Calculated properties

interstitial Mo in amorphous As2Se3 (total charge +2, E_F halfway between the band edges, sample mean over cells with the metal at each cell's lowest-energy site) was studied in r2SCAN+rVV10 on r2SCAN geometries (remark: not checked against measurements; a learned potential made the glass; the guest binds to a flaw of the glass in some cells), where its incorporation energy with respect to bulk Mo equals 0.24 eV and its solution energy relative to a free Mo atom equals -5.75 eV. The band of the rock of SH2 bonded to Zn (mixed with the wag of SH2 bonded to Zn; the lower in wavenumber of 2 such; one mode per cell) at the reacting site after the step S-H* + HfCl4 → S-HfCl3* + HCl on zinc-blende ZnS(110), with one H2S for each top Zn, a third of them split into SH and H (1.2 nm² cell) was studied in PBEsol (remark: the product may have lower forms), where its harmonic vibrational frequency equals 631 cm-1.